Computed values

orthorhombic BaCaZr2O6 (#44), (100) facet / the study of adsorption in HSE06+D4 (starting from r2SCAN's structures) / ΔE_F* (HSE06+D4) 0.353 eV
GeNb2O6 (C2/c), Li on Ge's site / the study of a defect (r2SCAN, against HSE06's band edges) / defect formation enthalpy at mid-gap EF under the growth conditions most favourable to the defect 0.71 eV
AgZn2AlSe4 (I-4) / the study of doping limits (r2SCAN, against HSE06's band edges) / lowest Fermi level attainable by p-type doping, referenced to the VBM 0.47 eV / n-type doping limit below the conduction band minimum 0.649 eV
NiSn (P63/mmc), (11-20) surface, no spin / r²SCAN / E_vac − EF 4.57 eV